Formula & Symmetry & System & Theory & Remark & Computed band gap E$_{g}$ [eV] \\
\hline
NbIrPb & No. 216 & - & HISS & - & 1.72 \\
WCr$_{3}$ & - & (110)-oriented film, thickness ≈ 8 Å & HSE12 & - & 0.00 \\
IrCo2Pt & R-3m & (11-20) surface, 7.9 Å film & DFT (r2SCAN) & - & 0.00 \\
IrCo4Al5 & Cmmm & - & DFT (PBEsol) & - & 0.00 \\
GaAlSe$_{3}$ & No. 36 & two-dimensional structure, 2-layer stack & GW (G0W0@r²SCAN) & - & 3.28 \\
Cd2Zn3Se5 & R3m & - & WC & - & 0.75 \\
Nb$_{2}$Mo$_{3}$(1 1 0) slab & No. 123 & 9.0 Å thin film & DFT (r2SCAN) & - & 0.00 \\
Na$_{2}$LiRhH$_{6}$ & No. 225 & - & hybrid DFT (HSE06) & - & 4.28 \\
YHfCoAs$_{2}$ & No. 186 & - & hybrid DFT (HSE06) & - & 0.30 \\
ordered Mo$_{0.375}$W$_{0.625}$N & No. 12 & - & DFT (PBEsol) & - & 0.00 \\
ordered PbS$_{0.2}$Te$_{0.8}$(11-20) slab & No. 166 & 9.0 Å thin film & vdW-DF3-opt1 & - & 0.98 \\
InAl$_{3}$AsSb$_{3}$ & No. 8 & - & hybrid DFT (HSE06) & - & 0.99 \\
Ta$_{4}$WC$_{5}$(0 0 1) slab & No. 139 & 11.0 Å thin film & DFT (r2SCAN) & - & 0.00 \\
PbCd$_{3}$Se$_{2}$TeS & No. 42 & - & DFT (PBEsol) & - & 0.82 \\
CrMnRuAs & No. 216 & - & hybrid DFT (HSE06) & doubtful & 0.00 \\
barium hexafluorosilicate(1 1 0) slab & No. 225 & 9.0 Å thin film & DFT (r2SCAN) & - & 5.75 \\
LaYGa$_{2}$Al$_{2}$(11-20) slab & No. 164 & 8.6 Å thin film & r²SCAN+SOC & - & 0.00 \\
TiVN(11-20) slab & No. 156 & 7.2 Å thin film & hybrid DFT (HSE06) & - & 0.00 \\
SrCo$_{4}$RhP$_{2}$ & No. 71 & - & PBEsol+DMFT & - & 0.00 \\
Hf$_{2}$S$_{3}$ & No. 12 & - & DFT (r2SCAN) & - & 0.00 \\
ordered ScIn$_{0.8}$Ga$_{0.2}$(1 1 0) slab & No. 123 & 9.0 Å thin film & DFT (LDA) & - & 0.00 \\
Sr$_{3}$CaPd$_{4}$Cu$_{2}$Ge$_{6}$ & No. 8 & - & hybrid DFT (HSE06) & - & 0.00 \\
HfNH(1 1 0) slab & No. 216 & 7.0 Å thin film & hybrid DFT (HSE06) & - & 2.81 \\
ZrRhGa(10-10) slab & No. 189 & 12.5 Å thin film & HSE12s & - & 0.00 \\